Relaxed structures from a DFT study of Sb at the Σ5 (210)[001] symmetric tilt grain boundary in bcc Mo

They can include metastable forms and reference structures, such as a clean host or a free molecule. Learned potentials proposed many of the starting structures, and made any amorphous part.

A periodic cell (Mo145Sb), relaxed in r2SCAN with the first 21 atoms held:
146
Lattice="12.6031 0 0 0 7.0453 0 0 0 26.1918" pbc="T T T"
Mo 9.452 1.679 0
Mo 4.401 1.765 0.131
Mo 6.965 1.769 0.29
Mo 2.405 4.184 1.033
Mo 5.536 4.225 1.046
Mo 8.645 4.182 1.039
Mo 11.814 4.15 1.012
Mo 0.781 6.439 1.406
Mo 10.29 6.401 1.434
Mo 7.126 6.347 1.508
Mo 3.927 6.376 1.476
Mo 11.779 6.347 24.684
Mo 2.375 6.376 24.716
Mo 5.52 6.439 24.786
Mo 8.614 6.401 24.758
Mo 0.765 4.225 25.146
Mo 3.897 4.184 25.158
Mo 7.091 4.15 25.18
Mo 10.26 4.182 25.152
Mo 11.94 1.769 25.902
Mo 1.901 1.765 26.061
Mo 11.819 1.417 2.272
Mo 2.43 1.403 2.364
Mo 8.663 1.389 2.448
Mo 5.533 1.384 2.479
Mo 0.814 3.519 3.019
Mo 10.243 3.522 3.037
Mo 3.978 3.53 3.066
Mo 7.096 3.523 3.085
Mo 8.683 5.65 3.718
Mo 2.382 5.658 3.691
Mo 5.531 5.652 3.737
Mo 11.837 5.662 3.654
Mo 0.803 0.686 4.393
Mo 3.95 0.69 4.441
Mo 10.266 0.684 4.414
Mo 7.106 0.692 4.464
Mo 2.379 2.823 5.126
Mo 11.832 2.822 5.097
Mo 5.529 2.833 5.19
Mo 8.68 2.827 5.165
Mo 0.805 4.923 5.795
Mo 3.956 4.937 5.84
Mo 10.256 4.93 5.812
Mo 7.105 4.937 5.854
Mo 2.381 7.035 6.524
Mo 11.832 7.036 6.494
Mo 5.532 7.039 6.574
Mo 8.68 7.038 6.552
Mo 0.803 2.091 7.22
Mo 10.254 2.095 7.234
Mo 3.955 2.098 7.256
Mo 7.103 2.107 7.279
Mo 2.386 4.195 7.904
Mo 8.678 4.205 7.945
Mo 11.827 4.194 7.876
Mo 5.535 4.209 7.978
Mo 0.8 6.33 8.59
Mo 10.24 6.345 8.625
Mo 3.962 6.346 8.664
Mo 7.101 6.349 8.683
Mo 11.829 1.362 9.34
Mo 2.372 1.354 9.369
Mo 5.532 1.374 9.422
Mo 8.676 1.383 9.392
Mo 0.795 3.486 9.975
Mo 3.946 3.503 10.03
Mo 10.267 3.502 10.001
Mo 7.112 3.523 10.057
Mo 2.361 5.618 10.614
Mo 11.825 5.639 10.562
Mo 8.723 5.638 10.706
Mo 5.53 5.619 10.807
Mo 0.807 0.699 11.545
Mo 10.205 0.681 11.619
Mo 7.075 0.627 11.682
Mo 3.989 0.662 11.675
Mo 2.365 2.826 12.033
Mo 11.822 2.78 12.022
Mo 5.508 2.907 12.076
Mo 8.713 2.89 12.058
Sb 0.682 5.124 12.756
Mo 10.612 5.323 12.953
Mo 3.276 5.467 13.102
Mo 8.186 5.315 13.225
Mo 5.679 5.297 13.386
Mo 7.074 2.843 14.141
Mo 3.949 2.93 14.136
Mo 10.209 2.905 14.136
Mo 0.784 2.793 14.166
Mo 2.353 0.723 14.647
Mo 5.481 0.723 14.593
Mo 8.668 0.687 14.561
Mo 11.788 0.69 14.601
Mo 0.777 5.662 15.423
Mo 10.176 5.66 15.472
Mo 3.942 5.685 15.562
Mo 7.077 5.679 15.6
Mo 5.511 3.542 16.191
Mo 8.628 3.53 16.171
Mo 11.79 3.545 16.154
Mo 2.359 3.556 16.167
Mo 0.768 1.404 16.814
Mo 3.916 1.421 16.827
Mo 7.071 1.41 16.847
Mo 10.229 1.397 16.799
Mo 2.333 6.374 17.548
Mo 11.807 6.364 17.519
Mo 5.5 6.373 17.576
Mo 8.653 6.369 17.558
Mo 0.772 4.24 18.231
Mo 10.217 4.231 18.248
Mo 3.928 4.235 18.281
Mo 7.073 4.223 18.305
Mo 2.348 2.13 18.938
Mo 11.795 2.123 18.925
Mo 5.499 2.122 18.967
Mo 8.643 2.12 18.951
Mo 0.772 0.014 19.628
Mo 10.219 0.015 19.639
Mo 3.924 0.019 19.668
Mo 7.072 0.012 19.691
Mo 11.798 4.953 20.341
Mo 5.499 4.949 20.39
Mo 8.648 4.948 20.375
Mo 2.349 4.956 20.36
Mo 0.768 2.847 21.009
Mo 10.217 2.844 21.029
Mo 3.921 2.845 21.063
Mo 7.071 2.839 21.088
Mo 11.796 0.703 21.735
Mo 2.352 0.707 21.755
Mo 5.499 0.704 21.795
Mo 8.636 0.7 21.774
Mo 0.771 5.662 22.457
Mo 3.922 5.671 22.501
Mo 7.07 5.673 22.534
Mo 10.22 5.663 22.475
Mo 2.328 3.541 23.129
Mo 11.812 3.534 23.107
Mo 5.49 3.531 23.167
Mo 8.664 3.533 23.152
Mo 0.766 1.389 23.715
Mo 10.24 1.399 23.743
Mo 3.87 1.411 23.826
Mo 7.081 1.424 23.92

A periodic cell (Mo145Sb), relaxed in r2SCAN with the first 21 atoms held:
146
Lattice="12.6031 0 0 0 7.0453 0 0 0 26.1918" pbc="T T T"
Mo 9.452 1.679 0
Mo 4.401 1.765 0.131
Mo 6.965 1.769 0.29
Mo 2.405 4.184 1.033
Mo 5.536 4.225 1.046
Mo 8.645 4.182 1.039
Mo 11.814 4.15 1.012
Mo 0.781 6.439 1.406
Mo 10.29 6.401 1.434
Mo 7.126 6.347 1.508
Mo 3.927 6.376 1.476
Mo 11.779 6.347 24.684
Mo 2.375 6.376 24.716
Mo 5.52 6.439 24.786
Mo 8.614 6.401 24.758
Mo 0.765 4.225 25.146
Mo 3.897 4.184 25.158
Mo 7.091 4.15 25.18
Mo 10.26 4.182 25.152
Mo 11.94 1.769 25.902
Mo 1.901 1.765 26.061
Mo 11.816 1.416 2.271
Mo 2.425 1.405 2.367
Mo 8.659 1.389 2.446
Mo 5.528 1.383 2.479
Mo 0.812 3.522 3.024
Mo 10.241 3.52 3.033
Mo 3.973 3.531 3.067
Mo 7.091 3.523 3.085
Mo 8.679 5.648 3.713
Mo 2.377 5.661 3.696
Mo 5.525 5.651 3.738
Mo 11.834 5.662 3.654
Mo 0.8 0.689 4.396
Mo 3.945 0.694 4.448
Mo 10.263 0.682 4.411
Mo 7.1 0.689 4.457
Mo 2.374 2.829 5.137
Mo 11.827 2.821 5.096
Mo 5.521 2.833 5.19
Mo 8.673 2.822 5.155
Mo 0.801 4.93 5.804
Mo 3.946 4.938 5.843
Mo 10.252 4.923 5.804
Mo 7.095 4.939 5.851
Mo 2.372 7.04 6.536
Mo 8.672 7.035 6.54
Mo 11.829 7.037 6.494
Mo 5.511 7.041 6.575
Mo 0.797 2.096 7.226
Mo 10.249 2.091 7.227
Mo 3.94 2.108 7.272
Mo 7.088 2.099 7.264
Mo 2.373 4.207 7.933
Mo 8.664 4.196 7.916
Mo 11.83 4.195 7.875
Mo 5.514 4.209 7.977
Mo 0.807 6.344 8.619
Mo 10.247 6.33 8.596
Mo 3.943 6.349 8.677
Mo 7.081 6.348 8.67
Mo 11.819 1.363 9.341
Mo 2.367 1.383 9.381
Mo 5.509 1.375 9.424
Mo 8.671 1.356 9.378
Mo 0.771 3.503 9.994
Mo 7.091 3.506 10.037
Mo 10.244 3.486 9.979
Mo 3.926 3.522 10.051
Mo 8.684 5.62 10.621
Mo 11.82 5.639 10.561
Mo 2.322 5.639 10.7
Mo 5.515 5.62 10.806
Mo 10.225 0.7 11.548
Mo 0.831 0.685 11.611
Mo 3.96 0.628 11.675
Mo 7.048 0.663 11.684
Mo 8.673 2.824 12.038
Mo 11.817 2.783 12.023
Mo 2.319 2.894 12.052
Mo 5.522 2.908 12.077
Sb 10.361 5.128 12.764
Mo 0.431 5.334 12.944
Mo 7.763 5.451 13.108
Mo 2.851 5.32 13.219
Mo 5.357 5.299 13.385
Mo 3.949 2.847 14.138
Mo 0.811 2.91 14.131
Mo 7.071 2.926 14.14
Mo 10.24 2.791 14.169
Mo 2.35 0.689 14.552
Mo 5.536 0.723 14.593
Mo 11.835 0.688 14.601
Mo 8.665 0.725 14.653
Mo 10.234 5.659 15.43
Mo 0.84 5.661 15.466
Mo 3.943 5.68 15.596
Mo 7.075 5.686 15.565
Mo 2.383 3.532 16.163
Mo 5.501 3.542 16.191
Mo 11.823 3.545 16.156
Mo 8.652 3.555 16.173
Mo 0.777 1.401 16.792
Mo 3.939 1.411 16.84
Mo 7.095 1.419 16.834
Mo 10.237 1.402 16.822
Mo 2.356 6.37 17.548
Mo 11.804 6.366 17.519
Mo 5.513 6.374 17.577
Mo 8.675 6.371 17.557
Mo 0.79 4.232 18.239
Mo 10.236 4.239 18.239
Mo 3.94 4.225 18.294
Mo 7.085 4.233 18.291
Mo 2.36 2.123 18.941
Mo 8.655 2.128 18.948
Mo 11.807 2.123 18.926
Mo 5.51 2.123 18.966
Mo 0.78 0.016 19.629
Mo 10.226 0.013 19.639
Mo 3.935 0.013 19.674
Mo 7.085 0.019 19.685
Mo 11.805 4.955 20.341
Mo 5.511 4.949 20.39
Mo 2.356 4.953 20.362
Mo 8.656 4.951 20.374
Mo 0.777 2.846 21.012
Mo 10.226 2.846 21.027
Mo 3.93 2.841 21.065
Mo 7.078 2.844 21.086
Mo 11.801 0.704 21.735
Mo 2.359 0.703 21.756
Mo 5.505 0.703 21.795
Mo 8.643 0.704 21.773
Mo 0.777 5.662 22.459
Mo 3.93 5.668 22.503
Mo 7.077 5.677 22.531
Mo 10.225 5.664 22.474
Mo 2.33 3.538 23.129
Mo 11.815 3.534 23.107
Mo 5.496 3.532 23.167
Mo 8.668 3.536 23.151
Mo 0.77 1.39 23.715
Mo 10.244 1.399 23.743
Mo 3.875 1.409 23.826
Mo 7.087 1.425 23.919

A periodic cell (Mo145Sb), relaxed in r2SCAN with the first 21 atoms held:
146
Lattice="12.6031 0 0 0 7.0453 0 0 0 26.1918" pbc="T T T"
Mo 9.452 1.679 0
Mo 4.401 1.765 0.131
Mo 6.965 1.769 0.29
Mo 2.405 4.184 1.033
Mo 5.536 4.225 1.046
Mo 8.645 4.182 1.039
Mo 11.814 4.15 1.012
Mo 0.781 6.439 1.406
Mo 10.29 6.401 1.434
Mo 7.126 6.347 1.508
Mo 3.927 6.376 1.476
Mo 11.779 6.347 24.684
Mo 2.375 6.376 24.716
Mo 5.52 6.439 24.786
Mo 8.614 6.401 24.758
Mo 0.765 4.225 25.146
Mo 3.897 4.184 25.158
Mo 7.091 4.15 25.18
Mo 10.26 4.182 25.152
Mo 11.94 1.769 25.902
Mo 1.901 1.765 26.061
Mo 11.824 1.417 2.271
Mo 2.431 1.404 2.363
Mo 8.666 1.392 2.449
Mo 5.534 1.385 2.481
Mo 0.817 3.525 3.028
Mo 10.246 3.523 3.038
Mo 3.979 3.532 3.064
Mo 7.099 3.527 3.087
Mo 2.386 5.662 3.695
Mo 5.535 5.652 3.736
Mo 8.688 5.652 3.717
Mo 11.841 5.666 3.658
Mo 0.808 0.692 4.397
Mo 3.954 0.696 4.449
Mo 10.271 0.69 4.423
Mo 7.112 0.692 4.458
Mo 2.383 2.83 5.127
Mo 11.837 2.828 5.1
Mo 5.536 2.833 5.189
Mo 8.686 2.829 5.165
Mo 0.812 4.937 5.807
Mo 3.961 4.935 5.838
Mo 10.264 4.928 5.814
Mo 7.114 4.944 5.856
Mo 2.387 7.044 6.528
Mo 8.694 7.042 6.548
Mo 11.839 7.043 6.501
Mo 5.535 7.04 6.568
Mo 0.811 2.103 7.219
Mo 10.26 2.102 7.249
Mo 3.965 2.107 7.272
Mo 7.112 2.111 7.261
Mo 2.388 4.21 7.917
Mo 8.694 4.214 7.935
Mo 11.842 4.208 7.892
Mo 5.537 4.215 7.959
Mo 10.267 6.347 8.628
Mo 0.813 6.355 8.622
Mo 3.97 6.35 8.657
Mo 7.114 6.357 8.676
Mo 2.381 1.383 9.375
Mo 5.529 1.382 9.405
Mo 8.703 1.385 9.381
Mo 11.846 1.383 9.351
Mo 0.798 3.519 9.995
Mo 3.939 3.522 10.037
Mo 7.117 3.532 10.019
Mo 10.284 3.521 10.014
Mo 2.367 5.651 10.638
Mo 11.847 5.659 10.614
Mo 8.79 5.608 10.687
Mo 5.469 5.579 10.762
Mo 0.834 0.709 11.584
Mo 4.017 0.66 11.647
Mo 10.231 0.679 11.598
Sb 7.081 0.578 11.999
Mo 11.841 2.824 12.043
Mo 2.344 2.866 12.054
Mo 8.726 2.921 12.059
Mo 5.49 2.963 12.077
Mo 0.682 5.274 12.789
Mo 10.746 5.27 12.989
Mo 3.154 5.364 13.098
Mo 8.251 5.248 13.248
Mo 5.628 5.263 13.423
Mo 0.785 2.902 14.111
Mo 3.953 2.888 14.145
Mo 10.198 2.869 14.138
Mo 7.065 2.86 14.167
Mo 2.299 0.644 14.526
Mo 11.828 0.61 14.498
Mo 5.429 0.727 14.705
Mo 8.694 0.697 14.681
Mo 0.77 5.633 15.366
Mo 10.169 5.649 15.482
Mo 3.927 5.667 15.561
Mo 7.059 5.686 15.598
Mo 2.352 3.53 16.141
Mo 11.78 3.527 16.127
Mo 5.501 3.542 16.201
Mo 8.615 3.536 16.181
Mo 0.757 1.387 16.762
Mo 3.914 1.407 16.832
Mo 10.21 1.394 16.804
Mo 7.063 1.409 16.869
Mo 2.325 6.364 17.528
Mo 11.793 6.36 17.505
Mo 5.486 6.361 17.588
Mo 8.644 6.357 17.573
Mo 0.762 4.224 18.213
Mo 10.217 4.223 18.246
Mo 3.912 4.226 18.28
Mo 7.064 4.227 18.308
Mo 2.335 2.123 18.929
Mo 11.791 2.119 18.916
Mo 5.487 2.118 18.973
Mo 8.64 2.117 18.957
Mo 0.763 0.009 19.61
Mo 10.215 0.009 19.637
Mo 3.91 0.013 19.667
Mo 7.064 0.01 19.699
Mo 11.794 4.95 20.333
Mo 5.491 4.944 20.395
Mo 8.643 4.943 20.381
Mo 2.339 4.952 20.353
Mo 0.763 2.841 20.997
Mo 10.217 2.839 21.027
Mo 3.911 2.84 21.061
Mo 7.063 2.838 21.094
Mo 2.345 0.703 21.749
Mo 11.793 0.7 21.73
Mo 5.491 0.7 21.797
Mo 8.633 0.698 21.778
Mo 0.767 5.659 22.449
Mo 3.916 5.669 22.499
Mo 7.065 5.673 22.538
Mo 10.218 5.661 22.473
Mo 2.324 3.539 23.126
Mo 11.809 3.533 23.104
Mo 5.487 3.529 23.17
Mo 8.661 3.531 23.154
Mo 0.763 1.39 23.709
Mo 10.239 1.399 23.742
Mo 3.865 1.41 23.824
Mo 7.077 1.423 23.921

A periodic cell (Mo145Sb), relaxed in r2SCAN with the first 21 atoms held:
146
Lattice="12.6031 0 0 0 7.0453 0 0 0 26.1918" pbc="T T T"
Mo 9.452 1.679 0
Mo 4.401 1.765 0.131
Mo 6.965 1.769 0.29
Mo 2.405 4.184 1.033
Mo 5.536 4.225 1.046
Mo 8.645 4.182 1.039
Mo 11.814 4.15 1.012
Mo 0.781 6.439 1.406
Mo 10.29 6.401 1.434
Mo 7.126 6.347 1.508
Mo 3.927 6.376 1.476
Mo 11.779 6.347 24.684
Mo 2.375 6.376 24.716
Mo 5.52 6.439 24.786
Mo 8.614 6.401 24.758
Mo 0.765 4.225 25.146
Mo 3.897 4.184 25.158
Mo 7.091 4.15 25.18
Mo 10.26 4.182 25.152
Mo 11.94 1.769 25.902
Mo 1.901 1.765 26.061
Mo 11.819 1.416 2.27
Mo 2.425 1.408 2.369
Mo 8.662 1.39 2.445
Mo 5.528 1.386 2.48
Mo 0.81 3.525 3.025
Mo 10.24 3.524 3.039
Mo 3.971 3.536 3.069
Mo 7.091 3.524 3.083
Mo 2.374 5.663 3.696
Mo 5.522 5.653 3.736
Mo 8.677 5.652 3.714
Mo 11.832 5.664 3.658
Mo 0.797 0.695 4.406
Mo 3.941 0.695 4.441
Mo 10.262 0.687 4.415
Mo 7.098 0.694 4.463
Mo 2.37 2.83 5.138
Mo 11.825 2.827 5.1
Mo 5.517 2.833 5.189
Mo 8.673 2.829 5.154
Mo 0.795 4.929 5.806
Mo 3.941 4.945 5.846
Mo 7.092 4.937 5.849
Mo 10.248 4.936 5.814
Mo 2.361 7.043 6.531
Mo 8.668 7.043 6.541
Mo 11.824 7.042 6.503
Mo 5.512 7.042 6.569
Mo 0.795 2.104 7.242
Mo 10.244 2.101 7.226
Mo 3.935 2.113 7.253
Mo 7.083 2.107 7.278
Mo 2.361 4.214 7.922
Mo 8.666 4.21 7.927
Mo 11.818 4.206 7.893
Mo 5.514 4.216 7.959
Mo 0.785 6.348 8.622
Mo 10.236 6.355 8.629
Mo 3.934 6.357 8.671
Mo 7.079 6.352 8.663
Mo 2.347 1.382 9.371
Mo 5.517 1.384 9.406
Mo 8.668 1.383 9.381
Mo 11.807 1.382 9.354
Mo 0.759 3.521 10.008
Mo 3.924 3.532 10.012
Mo 7.104 3.523 10.041
Mo 10.244 3.518 10
Mo 8.681 5.652 10.648
Mo 11.804 5.657 10.61
Mo 2.261 5.608 10.683
Mo 5.584 5.579 10.757
Mo 0.81 0.686 11.594
Mo 10.211 0.707 11.591
Mo 7.022 0.656 11.651
Sb 3.956 0.578 11.996
Mo 11.801 2.831 12.045
Mo 2.312 2.924 12.056
Mo 8.691 2.856 12.056
Mo 5.545 2.966 12.077
Mo 10.356 5.267 12.794
Mo 0.288 5.296 12.982
Mo 7.878 5.345 13.103
Mo 2.775 5.247 13.254
Mo 5.398 5.274 13.415
Mo 0.823 2.878 14.131
Mo 7.068 2.883 14.149
Mo 10.233 2.897 14.116
Mo 3.959 2.865 14.164
Mo 8.717 0.643 14.532
Mo 11.791 0.613 14.498
Mo 2.317 0.702 14.674
Mo 5.585 0.727 14.707
Mo 10.239 5.631 15.371
Mo 0.842 5.654 15.479
Mo 3.957 5.688 15.596
Mo 7.087 5.664 15.562
Mo 11.829 3.528 16.125
Mo 2.393 3.54 16.173
Mo 5.509 3.543 16.202
Mo 8.656 3.526 16.151
Mo 0.795 1.399 16.795
Mo 7.096 1.403 16.839
Mo 10.246 1.385 16.769
Mo 3.946 1.412 16.863
Mo 8.681 6.36 17.537
Mo 11.814 6.361 17.505
Mo 2.361 6.362 17.563
Mo 5.525 6.361 17.588
Mo 0.789 4.225 18.238
Mo 10.243 4.224 18.22
Mo 3.946 4.23 18.298
Mo 7.098 4.224 18.29
Mo 2.362 2.12 18.946
Mo 8.666 2.119 18.941
Mo 11.808 2.121 18.915
Mo 5.52 2.118 18.973
Mo 0.78 0.011 19.626
Mo 10.233 0.008 19.62
Mo 3.942 0.011 19.683
Mo 7.095 0.011 19.684
Mo 11.808 4.95 20.334
Mo 2.361 4.95 20.368
Mo 5.519 4.944 20.395
Mo 8.665 4.945 20.366
Mo 0.776 2.841 21.01
Mo 10.231 2.84 21.014
Mo 3.934 2.84 21.071
Mo 7.086 2.838 21.084
Mo 11.803 0.7 21.73
Mo 2.362 0.701 21.758
Mo 5.513 0.7 21.798
Mo 8.65 0.699 21.767
Mo 0.778 5.659 22.457
Mo 3.934 5.668 22.508
Mo 7.083 5.674 22.53
Mo 10.229 5.66 22.465
Mo 2.333 3.536 23.132
Mo 8.671 3.533 23.147
Mo 11.817 3.533 23.104
Mo 5.498 3.529 23.169
Mo 0.771 1.389 23.713
Mo 10.245 1.398 23.738
Mo 3.876 1.409 23.829
Mo 7.09 1.424 23.917

A periodic cell (Mo145Sb), relaxed in r2SCAN with the first 21 atoms held:
146
Lattice="12.6031 0 0 0 7.0453 0 0 0 26.1918" pbc="T T T"
Mo 9.452 1.679 0
Mo 4.401 1.765 0.131
Mo 6.965 1.769 0.29
Mo 2.405 4.184 1.033
Mo 5.536 4.225 1.046
Mo 8.645 4.182 1.039
Mo 11.814 4.15 1.012
Mo 0.781 6.439 1.406
Mo 10.29 6.401 1.434
Mo 7.126 6.347 1.508
Mo 3.927 6.376 1.476
Mo 11.779 6.347 24.684
Mo 2.375 6.376 24.716
Mo 5.52 6.439 24.786
Mo 8.614 6.401 24.758
Mo 0.765 4.225 25.146
Mo 3.897 4.184 25.158
Mo 7.091 4.15 25.18
Mo 10.26 4.182 25.152
Mo 11.94 1.769 25.902
Mo 1.901 1.765 26.061
Mo 11.819 1.422 2.278
Mo 2.428 1.406 2.361
Mo 5.535 1.384 2.474
Mo 8.668 1.393 2.451
Mo 0.813 3.525 3.025
Mo 10.246 3.53 3.046
Mo 3.978 3.532 3.063
Mo 7.1 3.525 3.084
Mo 2.38 5.663 3.688
Mo 5.536 5.654 3.731
Mo 8.69 5.654 3.721
Mo 11.836 5.668 3.663
Mo 0.802 0.696 4.404
Mo 3.951 0.693 4.433
Mo 10.271 0.692 4.423
Mo 7.115 0.696 4.464
Mo 2.379 2.83 5.12
Mo 11.833 2.831 5.116
Mo 5.535 2.836 5.171
Mo 8.69 2.83 5.173
Mo 0.804 4.931 5.805
Mo 3.959 4.945 5.83
Mo 10.265 4.939 5.83
Mo 7.116 4.937 5.85
Mo 11.837 0 6.51
Mo 2.375 7.044 6.518
Mo 5.54 0.002 6.555
Mo 8.695 7.038 6.56
Mo 0.799 2.105 7.24
Mo 3.957 2.106 7.237
Mo 10.264 2.111 7.242
Mo 7.121 2.107 7.28
Mo 2.382 4.209 7.9
Mo 5.541 4.212 7.94
Mo 11.839 4.215 7.909
Mo 8.691 4.215 7.952
Mo 0.808 6.35 8.619
Mo 3.963 6.359 8.639
Mo 7.123 6.353 8.668
Mo 10.265 6.356 8.655
Mo 2.387 1.385 9.36
Mo 5.532 1.386 9.395
Mo 8.682 1.381 9.398
Mo 11.849 1.384 9.358
Mo 0.825 3.524 10.006
Mo 3.942 3.523 10.009
Mo 7.093 3.525 10.044
Mo 10.269 3.529 10.005
Mo 2.386 5.661 10.612
Mo 11.926 5.615 10.667
Mo 5.513 5.651 10.656
Mo 8.634 5.576 10.767
Mo 0.778 0.691 11.584
Mo 3.989 0.709 11.601
Mo 7.171 0.657 11.658
Sb 10.226 0.588 11.987
Mo 2.379 2.831 12.046
Mo 5.491 2.877 12.062
Mo 11.873 2.92 12.052
Mo 8.643 2.967 12.078
Mo 3.781 5.28 12.812
Mo 1.23 5.286 12.958
Mo 6.252 5.383 13.124
Mo 11.341 5.245 13.215
Mo 8.728 5.27 13.43
Mo 0.746 2.879 14.131
Mo 3.935 2.906 14.119
Mo 7.096 2.895 14.147
Mo 10.206 2.863 14.166
Mo 2.368 0.61 14.5
Mo 5.441 0.659 14.542
Mo 8.569 0.732 14.7
Mo 11.842 0.696 14.663
Mo 3.926 5.636 15.388
Mo 0.715 5.65 15.462
Mo 7.064 5.67 15.576
Mo 10.2 5.687 15.584
Mo 2.328 3.528 16.132
Mo 5.499 3.528 16.157
Mo 8.642 3.546 16.2
Mo 11.763 3.54 16.167
Mo 0.758 1.396 16.791
Mo 3.906 1.389 16.781
Mo 7.057 1.407 16.84
Mo 10.209 1.412 16.854
Mo 2.34 6.36 17.509
Mo 5.471 6.363 17.547
Mo 8.63 6.365 17.582
Mo 11.795 6.362 17.554
Mo 0.766 4.225 18.234
Mo 3.912 4.224 18.236
Mo 7.054 4.226 18.294
Mo 10.21 4.23 18.285
Mo 2.343 2.121 18.922
Mo 5.48 2.122 18.948
Mo 11.791 2.12 18.938
Mo 8.627 2.119 18.967
Mo 0.773 0.011 19.623
Mo 3.914 0.009 19.637
Mo 7.048 0.014 19.686
Mo 10.207 0.011 19.666
Mo 2.346 4.95 20.345
Mo 5.484 4.946 20.378
Mo 8.632 4.947 20.385
Mo 11.795 4.95 20.355
Mo 0.769 2.842 21.008
Mo 3.913 2.839 21.04
Mo 10.21 2.842 21.046
Mo 7.055 2.84 21.086
Mo 2.35 0.703 21.746
Mo 11.792 0.7 21.741
Mo 5.487 0.703 21.785
Mo 8.624 0.699 21.781
Mo 0.771 5.66 22.457
Mo 3.918 5.668 22.486
Mo 7.058 5.675 22.531
Mo 10.213 5.661 22.486
Mo 2.326 3.541 23.123
Mo 11.81 3.53 23.112
Mo 5.484 3.534 23.161
Mo 8.657 3.531 23.156
Mo 0.767 1.39 23.712
Mo 10.237 1.399 23.747
Mo 3.868 1.41 23.818
Mo 7.074 1.426 23.918

A periodic cell (Mo145Sb), relaxed in r2SCAN with the first 21 atoms held:
146
Lattice="12.6031 0 0 0 7.0453 0 0 0 26.1918" pbc="T T T"
Mo 9.452 1.679 0
Mo 4.401 1.765 0.131
Mo 6.965 1.769 0.29
Mo 2.405 4.184 1.033
Mo 5.536 4.225 1.046
Mo 8.645 4.182 1.039
Mo 11.814 4.15 1.012
Mo 0.781 6.439 1.406
Mo 10.29 6.401 1.434
Mo 7.126 6.347 1.508
Mo 3.927 6.376 1.476
Mo 11.779 6.347 24.684
Mo 2.375 6.376 24.716
Mo 5.52 6.439 24.786
Mo 8.614 6.401 24.758
Mo 0.765 4.225 25.146
Mo 3.897 4.184 25.158
Mo 7.091 4.15 25.18
Mo 10.26 4.182 25.152
Mo 11.94 1.769 25.902
Mo 1.901 1.765 26.061
Mo 11.817 1.421 2.278
Mo 2.423 1.409 2.369
Mo 8.662 1.39 2.443
Mo 5.527 1.385 2.474
Mo 0.809 3.531 3.033
Mo 10.241 3.526 3.037
Mo 3.969 3.534 3.066
Mo 7.09 3.524 3.081
Mo 2.369 5.666 3.699
Mo 5.52 5.656 3.73
Mo 8.681 5.654 3.709
Mo 11.833 5.67 3.663
Mo 0.796 0.698 4.405
Mo 3.936 0.7 4.448
Mo 7.099 0.692 4.449
Mo 10.264 0.695 4.421
Mo 2.364 2.834 5.147
Mo 8.675 2.832 5.148
Mo 11.828 2.832 5.115
Mo 5.515 2.837 5.172
Mo 0.792 4.942 5.821
Mo 3.934 4.941 5.839
Mo 7.092 4.947 5.84
Mo 10.252 4.933 5.812
Mo 8.677 0 6.535
Mo 11.825 0.001 6.51
Mo 2.357 7.043 6.543
Mo 5.503 0.004 6.553
Mo 0.788 2.114 7.234
Mo 7.089 2.107 7.243
Mo 10.254 2.108 7.247
Mo 3.924 2.112 7.273
Mo 2.36 4.22 7.94
Mo 5.508 4.216 7.939
Mo 8.669 4.212 7.912
Mo 11.817 4.217 7.908
Mo 0.781 6.359 8.65
Mo 7.081 6.363 8.644
Mo 10.241 6.354 8.626
Mo 3.922 6.356 8.66
Mo 2.363 1.385 9.389
Mo 5.511 1.389 9.394
Mo 8.655 1.389 9.369
Mo 11.803 1.387 9.359
Mo 0.77 3.531 9.998
Mo 3.946 3.528 10.039
Mo 7.094 3.526 10.014
Mo 10.214 3.528 10.01
Mo 8.654 5.664 10.614
Mo 11.724 5.618 10.667
Mo 5.528 5.657 10.661
Mo 2.416 5.58 10.758
Mo 7.048 0.712 11.607
Mo 10.261 0.698 11.591
Mo 3.864 0.658 11.65
Sb 0.81 0.592 11.982
Mo 8.655 2.838 12.052
Mo 5.541 2.874 12.061
Mo 11.764 2.927 12.054
Mo 2.388 2.973 12.072
Mo 7.255 5.275 12.819
Mo 9.805 5.304 12.956
Mo 4.783 5.373 13.124
Mo 12.286 5.257 13.222
Mo 2.296 5.273 13.422
Mo 3.921 2.892 14.145
Mo 7.079 2.899 14.124
Mo 10.273 2.888 14.132
Mo 0.813 2.868 14.161
Mo 8.646 0.614 14.507
Mo 5.57 0.661 14.539
Mo 2.44 0.732 14.697
Mo 11.768 0.702 14.661
Mo 7.083 5.638 15.393
Mo 10.294 5.655 15.467
Mo 0.811 5.691 15.581
Mo 3.947 5.669 15.571
Mo 8.678 3.529 16.137
Mo 2.364 3.548 16.194
Mo 5.508 3.528 16.159
Mo 11.846 3.543 16.167
Mo 0.794 1.415 16.846
Mo 3.951 1.407 16.834
Mo 7.101 1.388 16.79
Mo 10.245 1.398 16.795
Mo 5.538 6.362 17.546
Mo 8.665 6.36 17.518
Mo 2.376 6.366 17.573
Mo 11.81 6.364 17.554
Mo 7.097 4.224 18.245
Mo 10.237 4.226 18.241
Mo 0.794 4.232 18.277
Mo 3.955 4.225 18.285
Mo 5.525 2.12 18.95
Mo 8.657 2.122 18.93
Mo 11.807 2.121 18.937
Mo 2.373 2.12 18.957
Mo 10.222 0.011 19.632
Mo 0.788 0.013 19.656
Mo 3.958 0.012 19.67
Mo 7.091 0.009 19.655
Mo 5.523 4.945 20.378
Mo 8.657 4.947 20.358
Mo 2.371 4.951 20.372
Mo 11.806 4.951 20.354
Mo 0.781 2.845 21.028
Mo 10.224 2.841 21.025
Mo 3.943 2.839 21.064
Mo 7.084 2.839 21.061
Mo 11.802 0.7 21.741
Mo 2.369 0.701 21.763
Mo 5.517 0.703 21.786
Mo 8.644 0.701 21.764
Mo 0.782 5.66 22.471
Mo 3.941 5.669 22.502
Mo 7.081 5.673 22.517
Mo 10.224 5.662 22.471
Mo 2.337 3.536 23.133
Mo 8.668 3.536 23.144
Mo 11.816 3.53 23.112
Mo 5.501 3.532 23.162
Mo 0.772 1.39 23.719
Mo 10.243 1.399 23.742
Mo 3.879 1.409 23.827
Mo 7.091 1.424 23.908
